Computed values

According to DFT (r2SCAN), Cs₂AgInClF₅ (No. 107) has a hole mass (harmonic mean over directions) of 1.482 m_e and an energy of mixing from Cs2AgInCl6 and Cs2AgInF6 in the Fm-3m structure of 34.92 meV/atom.
At the DFT (r2SCAN) level, Si₆Sn₅Ge (No. 157) shows a hole mass (harmonic mean over directions) of 0.130 m_e, a shear modulus (Hill average) of 44.13 GPa, a Young's modulus (Hill average) of 108.3 GPa, a highest zone-centre vibration of the computed cell of 445.7 cm⁻¹, an energy of mixing from SiGe and SiSn in the P-6m2 structure of 10.61 meV/atom and a Poisson's ratio (Hill average) of 0.227.
At the DFT (LDA) level, Ga₆P₃SbAs₂ (No. 6) (remark: doubtful: the gap is so narrow that the bands may be inverted) shows a hole mass (harmonic mean over directions) of 0.097 m_e.
According to DFT (PBEsol), InSc₂AlO₆ (No. 146) (remark: doubtful) has a hole mass (harmonic mean over directions) of 1.742 m_e.
At the DFT (r2SCAN) level, zinc-blende CdSe (F-43m) shows a hole mass (harmonic mean over directions) of 0.228 m_e, a shear modulus (Hill average) of 15.17 GPa, a Young's modulus (Hill average) of 41.50 GPa, an elastic constant C11 of 63.52 GPa, an elastic constant C12 of 46.52 GPa and an elastic constant C44 of 22.36 GPa. Experiment gives CdSe (F-43m) a Young's modulus of 53 GPa (film, on GaSb (211)B substrate, nanoindentation). Experiment gives CdSe (P63mc) a hole mass of 0.6 m_e and a shear modulus of 15.3 GPa.
At the PBE+D3(BJ) level, LaAsI6 (R3) shows a hole mass (harmonic mean over directions) of 1.715 m_e, a shear modulus (Hill average) of 5.84 GPa, a Young's modulus (Hill average) of 15.01 GPa, a highest zone-centre vibration of the computed cell of 170.9 cm⁻¹, an energy of mixing from LaI3 and AsI3 in the R-3 structure of 15.59 meV/atom and a Poisson's ratio (Hill average) of 0.284.
According to DFT (PBEsol), Sn₂GeSiO₈ (No. 12) has a hole mass (harmonic mean over directions) of 1.702 m_e.
At the PW91 level, Al₂PAs (No. 160) shows a hole mass (harmonic mean over directions) of 0.283 m_e.
According to GFN1-xTB (tight binding), SnSi₅C₆ (No. 8) (remark: doubtful) has a hole mass (harmonic mean over directions) of 0.903 m_e.
At the PW91 level, HgGeSe₂ (No. 31) shows a hole mass (harmonic mean over directions) of 0.297 m_e.
At the DFT (r2SCAN) level, AlIn₂Ga₂P₃As₂ (No. 8) shows a hole mass (harmonic mean over directions) of 0.191 m_e.
According to DFT (LDA), MgSn₃O₄ (No. 25) has a hole mass (harmonic mean over directions) of 0.618 m_e, a shear modulus (Hill average) of 21.51 GPa, a Young's modulus (Hill average) of 54.20 GPa and a Poisson's ratio (Hill average) of 0.260.